Calculated properties

Q: What does r²SCAN+rVV10//rev-vdW-DF2 give for CH$_{2}$CHC* dissociation to CHCHC* + H* at the (0001) surface of ruthenium (remark: not checked against measurements)?
A: The energy change of the surface reaction, each species adsorbed on its own is -0.26 eV.

Task: estimate the optB88-vdW//r²SCAN+rVV10 result for the reaction Mo(PhEt)2 → Mo(PhEt)* + PhEt* (Mo(PhEt)2 = bis(ethylbenzene)molybdenum) at a full inhibitor layer of ethanol (bound by EtOH → C2H5O* + ½ H2; 5.9 per nm²) on bare Mo(110) (1.54 nm² cell) (remark: not checked against measurements; the inhibitors move aside, over an unknown barrier).
Answer: ΔE, separated reactants → adsorbed products -0.21 eV